First-principles data

Crystal  System  Theory  Remark  Result
clean (111) surface of copper  reaction SiH2(NEt2)2 → C8H21N2Si* + H* (by C-H scission; SiH2(NEt2)2 = bis(diethylamino)silane) at a full inhibitor layer of butanethiol (bound by BuSH → C4H9S* + ½ H2; 6.1 per nm²), less one molecule per cell,, 1.48 nm² cell, gas at 10 Pa  transition-state theory on optB88-vdW//r2SCAN+rVV10  not checked against measurements; an unconfirmed saddle; assumes that the H is carried off; with estimated vibrations  log10(net TOF / s⁻¹) at 150 °C, without competing reactions -20.7; log10(net TOF / s⁻¹) at 250 °C, without competing reactions -17.2; log10(net TOF / s⁻¹) at 350 °C, without competing reactions -14.9
Si0.5Ge0.5(100)-(2×1), with one H on each dimer atom  reaction Si-H* + MoO2Cl2 → Si-(MoO2Cl2·H)*, 1.22 nm² cell, gas at 10 Pa  transition-state theory on optB88-vdW//r2SCAN+rVV10  r2SCAN+rVV10 missed its lab check on sticking probabilities; one random arrangement of the alloy; the product can fall back, so it assumes a further step that takes 1 s; with estimated vibrations  log10(net TOF / s⁻¹) at 150 °C, without competing reactions -5.8; log10(net TOF / s⁻¹) at 250 °C, without competing reactions -7.3; log10(net TOF / s⁻¹) at 350 °C, without competing reactions -8.3; log10(net TOF / s⁻¹) at 450 °C, without competing reactions -9.0
amorphous HfO2 surface bearing 6.7 OH groups per nm²  reaction [C4H9S]* + InMe3 → Me* + [C4H9S]InMe2 (InMe3 = trimethylindium) at a full inhibitor layer of butanethiol (bound by BuSH + OH* → C4H9S* + H2O; 3.3 per nm²), less one molecule per cell,, 1.19 nm² cell, gas at 10 Pa  transition-state theory on rev-vdW-DF2//r2SCAN+rVV10  not checked against measurements; no saddle was found; one patch of a glass that a learned potential made; the products lie above the transition state; with estimated vibrations  log10(net TOF / s⁻¹) at 150 °C, without competing reactions -13.5; log10(net TOF / s⁻¹) at 250 °C, without competing reactions -9.8; log10(net TOF / s⁻¹) at 350 °C, without competing reactions -7.3
β-Si3N4(0001) with 6.0 OH and 6.0 NH per nm², carrying the product of O-H* + MoCp2H2 → O-MoH(C5H5)2* + H2  reaction MoH(C5H5)2* + H2 → MoH2(C5H5)2* + H* (with that H on an atom that held the fragment, and then MoC10H12 leaves to the gas), 1.50 nm² cell, gas at 10 Pa  transition-state theory on HSE06-D3(BJ)//r2SCAN+rVV10  not checked against measurements; an upper limit; the slab has a lower form  log10(net TOF / s⁻¹) at 150 °C, without competing reactions -13.4; log10(net TOF / s⁻¹) at 250 °C, without competing reactions -10.3; log10(net TOF / s⁻¹) at 350 °C, without competing reactions -8.1; log10(net TOF / s⁻¹) at 450 °C, without competing reactions -6.6
hydrogen-terminated silicon (110) surface with one H atom on each topmost Si  reaction Si-H* + Ge2H6 → Si-GeH2(GeH3)* + H2, 1.25 nm² cell, gas at 10 Pa  transition-state theory on optB88-vdW//r2SCAN+rVV10  r2SCAN+rVV10 missed its lab check on sticking probabilities; a lower path may exist; with estimated vibrations  log10(net TOF / s⁻¹) at 150 °C, without competing reactions -24.8; log10(net TOF / s⁻¹) at 250 °C, without competing reactions -19.8; log10(net TOF / s⁻¹) at 350 °C, without competing reactions -16.4; log10(net TOF / s⁻¹) at 450 °C, without competing reactions -13.9
methylated amorphous SiO2 with 2.8 Si-CH3/nm² and 1.4 OH/nm² (model of SiOCH)  reaction O-H* + Ru(EtCp)2 → O-Ru(EtCp)* + EtCpH (Ru(EtCp)2 = bis(ethylcyclopentadienyl)ruthenium) at a full inhibitor layer of (3-aminopropyl)triethoxysilane (bound by APTES + H* → SiC7H18NO2* + C2H6O; 0.7 per nm²), 1.45 nm² cell, gas at 10 Pa  transition-state theory on rev-vdW-DF2//r2SCAN+rVV10  not checked against measurements; one patch of a glass that a learned potential made; the slab may have a lower form; with estimated vibrations  log10(net TOF / s⁻¹) at 150 °C, without competing reactions -26.5; log10(net TOF / s⁻¹) at 250 °C, without competing reactions -20.7; log10(net TOF / s⁻¹) at 350 °C, without competing reactions -17.0
GaN(0001), with OH on three in four of the top Ga atoms and H2O on the rest  reaction O-H* + RuO4 → O-RuO3(OH)*, 1.05 nm² cell, gas at 10 Pa  transition-state theory on optB88-vdW//r2SCAN+rVV10  r2SCAN+rVV10 missed its lab check on sticking probabilities; a higher saddle may lie on the way; a lower path may exist; other bonds change too; the polar slab has an unscreened field; the product can fall back, so it assumes a further step that takes 1 s; the slab has a lower form  log10(net TOF / s⁻¹) at 150 °C, without competing reactions -17.4; log10(net TOF / s⁻¹) at 250 °C, without competing reactions -16.6; log10(net TOF / s⁻¹) at 350 °C, without competing reactions -16.0; log10(net TOF / s⁻¹) at 450 °C, without competing reactions -15.6
clean NiAl(110)  reaction Ru(EtCp)2 → Ru(EtCp)* + EtCp* (Ru(EtCp)2 = bis(ethylcyclopentadienyl)ruthenium), 0.92 nm² cell, gas at 10 Pa  transition-state theory on optB88-vdW//r2SCAN+rVV10  r2SCAN+rVV10 missed its lab check on sticking probabilities; a lower path may exist; crowded by its periodic images; the product can fall back, so it assumes a further step that takes 1 s; with estimated vibrations  log10(net TOF / s⁻¹) at 150 °C, without competing reactions -9.9; log10(net TOF / s⁻¹) at 250 °C, without competing reactions -9.6; log10(net TOF / s⁻¹) at 350 °C, without competing reactions -10.2; log10(net TOF / s⁻¹) at 450 °C, without competing reactions -10.6
clean (110) surface of tungsten  reaction [C7H17NO2Si]H* + Hf(NMe2)4 → [C7H17NO2Si]Hf(NMe2)3* + HNMe2 (Hf(NMe2)4 = tetrakis(dimethylamido)hafnium) at a full inhibitor layer of (3-aminopropyl)triethoxysilane (bound by APTES → SiC7H18NO2* + C2H5O*; 1.3 per nm²), 1.48 nm² cell, gas at 10 Pa  transition-state theory on optB88-vdW//r2SCAN+rVV10  not checked against measurements; its electronic state is in doubt; the reference layer relaxed to a lower form; with estimated vibrations  log10(net TOF / s⁻¹) at 150 °C, without competing reactions -4.7; log10(net TOF / s⁻¹) at 250 °C, without competing reactions -5.1; log10(net TOF / s⁻¹) at 350 °C, without competing reactions -5.3
hydroxylated monoclinic ZrO2(-111), with 4.5 bridging OH per nm², carrying the product of Ru(C6H6)(chd) → Ru(C6H6)* + chd  reaction Ru(C6H6)* + H2 → RuH(C6H6·H)*, 1.33 nm² cell, gas at 10 Pa  transition-state theory on rev-vdW-DF2//r2SCAN+rVV10  not checked against measurements; a lower path may exist; the path runs on past a lower product; the product can fall back, so it assumes a further step that takes 1 s; with estimated vibrations  log10(net TOF / s⁻¹) at 150 °C, without competing reactions -12.1; log10(net TOF / s⁻¹) at 250 °C, without competing reactions -11.9; log10(net TOF / s⁻¹) at 350 °C, without competing reactions -11.8; log10(net TOF / s⁻¹) at 450 °C, without competing reactions -11.8
AlN(0001), with NH2 on three in four of the top Al atoms and NH3 on the rest, carrying the product of N-H* + Ru(acac)3 → N-Ru(acac)2* + Hacac  reaction Ru(acac)2* + H2 → RuH(acac)* + Hacac, 1.00 nm² cell, gas at 10 Pa  transition-state theory on rev-vdW-DF2//r2SCAN+rVV10  not checked against measurements; a lower path may exist; the polar slab has an unscreened field; the precursor's own reaction is doubtful  log10(net TOF / s⁻¹) at 150 °C, without competing reactions -9.6; log10(net TOF / s⁻¹) at 250 °C, without competing reactions -7.3; log10(net TOF / s⁻¹) at 350 °C, without competing reactions -5.8; log10(net TOF / s⁻¹) at 450 °C, without competing reactions -4.7
clean (110) surface of molybdenum  reaction [C6H5N]H* + Ta(NtBu)(NMe2)3 → [C6H5N]Ta(NtBu)(NMe2)2* + HNMe2 (Ta(NtBu)(NMe2)3 = (tert-butylimido)tris(dimethylamido)tantalum) at a full inhibitor layer of aniline (bound by aniline → C6H6N* + ½ H2; 2.6 per nm²), 1.54 nm² cell, gas at 10 Pa  transition-state theory on rev-vdW-DF2//r2SCAN+rVV10  not checked against measurements; with estimated vibrations  log10(net TOF / s⁻¹) at 150 °C, without competing reactions -14.4; log10(net TOF / s⁻¹) at 250 °C, without competing reactions -12.9; log10(net TOF / s⁻¹) at 350 °C, without competing reactions -11.8